{"formula": "Zn2Mg3O5", "sg": "I4/mmm", "case": "(110) face, 6.4 Å film", "xc": "DFT-PBEsol", "surface energy [J/m2]": 0.90}
{"formula": "B31 nickel monosilicide", "case": "(100) face, 5.1 Å film", "xc": "DFT-PBE", "surface energy [J/m2]": 2.04}